Simulation summary

[DFT (r2SCAN)] Zn₅HgTe₆ in Cm, (100) plane strained biaxially by -2%: hole effective mass mh* harmonically averaged over directions = 0.227 mₑ, elastic strain energy = 7.838 meV per atom, average in-plane stress (σxx + σyy)/2 (tensile > 0) = -2.130 GPa
[DFT (PBE)] Li₂NaF₃ in I4/mmm, under uniaxial strain of +2% in the [001] direction (remark: doubtful): hole effective mass mh* harmonically averaged over directions = 2.381 mₑ
[DFT (PBEsol)] Ta3NbO10 in Amm2, -3.6% biaxial strain in the (001) plane (remark: doubtful): hole effective mass mh* harmonically averaged over directions = 2.010 mₑ
[GFN1-xTB (tight binding)] W4S5Se3 in Cm, +1% uniaxial strain along [001] (remark: doubtful): hole effective mass mh* harmonically averaged over directions = 1.261 mₑ
[RPBE] Pb2HfTiO6 in Amm2 (remark: doubtful): hole effective mass mh* harmonically averaged over directions = 0.586 mₑ
[DFT (PBE)] NbTaNa₂O₆ in R3̄ (remark: doubtful): hole effective mass mh* harmonically averaged over directions = 3.522 mₑ
[PW91] FeScCl₆, two-dimensional crystal (remark: doubtful): hole effective mass mh* harmonically averaged over directions = 4.163 mₑ
[optB88-vdW] 8H-silicon carbide in P6₃mc, uniaxial strain ∥ [112̄0]: +1.5%, transverse dimensions constant: hole effective mass mh* harmonically averaged over directions = 0.578 mₑ; vs experimental value: unstrained SiC (phase not stated): hole mass 1 m_e (mean value)